First-principles data

ZrGa (I41/amd)
functional: DFT-r2SCAN
bulk modulus B0: 123 GPa

Ta4W (I4/m)
functional: DFT-PBEsol
bulk modulus B0: 225 GPa

Na3Ir4Ge4 (I-43m)
functional: DFT-r2SCAN
bulk modulus B0: 118 GPa

TaSn2 (Fddd)
functional: DFT-r2SCAN
bulk modulus B0: 112 GPa

Nd2Co2Ga (Immm)
functional: DFT-r2SCAN
bulk modulus B0: 74 GPa

RuBe2Zn (P4/mmm)
functional: DFT-r2SCAN
bulk modulus B0: 179 GPa

YPaO4 (I41/amd)
functional: DFT-r2SCAN
bulk modulus B0: 210 GPa

Sc20O19 (I4/m)
functional: DFT-r2SCAN
bulk modulus B0: 180 GPa

2H-CuCoO2
functional: DFT-PBEsol
bulk modulus B0: 206 GPa

BaNiAl4 (Pmma)
functional: DFT-r2SCAN
bulk modulus B0: 56 GPa

Ti4CuAg (P4/mmm)
functional: DFT-r2SCAN
bulk modulus B0: 127 GPa

MnFe7(AsO4)8 (Pm)
functional: r2SCAN+U
bulk modulus B0: 60 GPa

Bi12NiIn3O28 (P1)
functional: DFT-r2SCAN
bulk modulus B0: 92 GPa

NbBe4 (I4/mmm)
functional: DFT-r2SCAN
bulk modulus B0: 155 GPa

Ce2Ni3Si5 (Ibam)
functional: DFT-r2SCAN
bulk modulus B0: 128 GPa

Lu7Nb8VC16 (P-1)
functional: DFT-r2SCAN
bulk modulus B0: 221 GPa